Computed values

1. ordered In0.25Al0.75As [#215], Y dopant on an Al site, an ordered alloy: DD-RSH-CAM distance from the Y atom to its nearest neighbour, As (charge 0) 2.74 Å, displacement of the Y atom from the lattice site (charge 0) 0.03 Å